Simulation summary

With r²SCAN, with independent particles, we obtain for Rb3Ag2F6 (I4/mmm) an imaginary refractive index k of the film at 365 nm of 0.02 and a n_film(365 nm) of 1.47. With BSE on r²SCAN, we obtain for Ba3Sr3Sb2N2 (P6_3/mmc) a linear dichroism in N K-edge XAS of 0.56 Mb and a Bethe-Salpeter exciton binding energy Eb of the first N 1s absorption peak of -1.2 eV.